With GFN1-xTB (tight binding), we obtain for Pb$_{5}$SnTe$_{6}$ in C2/m (biaxially strained by +1.5% in the (100) plane) an energy relative to the unstrained structure of 3.191 meV/atom and an avg. in-plane stress (+ = tension) of 1.173 GPa.